DFT results

## gas-phase dissociation n-C6H14⁺ → nPr⁺ (rearranged) + nPr, parent molecule: hexane
ωB97M-V//ωB97X-D3(BJ) results
remark: not checked against measurements
dissociation energy at 0 K: 0.95 eV